| formula | functional | final-state energy relative to the initial state of the hop [eV] | E$_{mig}$ [eV] |
|---|---|---|---|
| boron migrating around site 24 along the O-Si⁴⁺-O linkage in +3.0%-strained thick rough Si(001)/SiO$_{2}$ interface model C (net charge +1, Si-O-Si angles of 136° and 125°) | PET-MAD (a learned potential) | -0.785 | 1.44 |
| Ge hopping along Si⁴⁺-O-Si⁴⁺ in amorphous SiO2, model G (across 20: Si-O-Si 129°) | PET-MAD (a learned potential) | -0.370 | 0.23 |
| As moving between two O atoms bonded to the same Si⁴⁺ at the Si(001)/SiO$_{2}$ interface (model A, around site 32, with Si–O–Si angles of 167° and 165°) | PET-MAD (a learned potential) | 0.257 | 0.335 |
| oxygen migration along O–Si⁴⁺–O in amorphous SiO$_{2}$ under +1.5% strain (model G, site 75, Si–O–Si angles of 133° and 170°) | HSE06 (VASP, on relaxed structures, test path: True) | -0.602 | 1.73 |